DFT results

## Mg6HgO8 in Fm-3m
r²SCAN results
largest atomic magnetic moment: 0.40 μB
J_s: 0.00 T
min(E_non-FM) − E_FM: -66 meV per magnetic atom

## hexagonal Cu1 F8 W1 in P63/mmc
r2SCAN+rVV10 results
density ρ: 4.63 g/cm³
formation energy ΔE_cp relative to the most competing phases: 253 meV/atom
cohesive energy: 4.30 eV atom⁻¹

## monoclinic As4 Mo1 Nb2 Zr1 in Pm
r²SCAN results
density ρ: 7.63 g/cm³
formation energy ΔE_cp relative to the most competing phases: 95 meV/atom
cohesive energy: 5.17 eV atom⁻¹
D(E_F): 0.37 per eV per atom

## rhombohedral Hg1 O3 Pb1 in R-3c
r²SCAN results
compression modulus: 134 GPa

## BaYCuO3 in Pnma
r²SCAN results
formation enthalpy: -2.66 eV atom⁻¹

## Sc4C3 in I-43d
LAK results
density ρ: 3.78 g/cm³

## monoclinic Se9 V2 in C2/c
r2SCAN+DMFT at 600 K results
share of a single magnetic ion species in the poorer gap edge's states by dynamical mean field theory (DMFT): 0.00 %

## tetragonal Li1 O6 V2 Y1 in P42/nmc
r²SCAN results
cell volume per atom: 10.0 Å^3/atom

## tetragonal Al1 Fe2 Os1 in P4/nmm
r²SCAN results
cell volume per atom: 12.7 Å^3/atom

## monoclinic K1 La5 Li1 Mo1 O18 Tc4 in Pc
HSE results
formation enthalpy: -2.52 eV atom⁻¹

## tetragonal Ga1 Ni1 S4 Y1 in P4122
r2SCAN+rVV10 results
largest atomic magnetic moment: 1.40 μB
J_s: 0.00 T
min(E_non-FM) − E_FM: -25.2 meV per magnetic atom

## monoclinic Ca6 La4 O15 Y2 in C2/m
r²SCAN results
net magnetization: 0.00 μ_B/atom